DFT results

Within rSCAN, NaCl-type copper monoiodide (remark: doubtful: it includes the strain energy of another functional's geometry) is found to have a relative energy E_rel (reference: P-3m1 structure) of 202.1 meV/atom.